First-principles data

- ordered Si0.5Sn0.5 (space group Cm): DFT-PBEsol density of states within about 0.4 eV of the Fermi level 0.144 states/eV per atom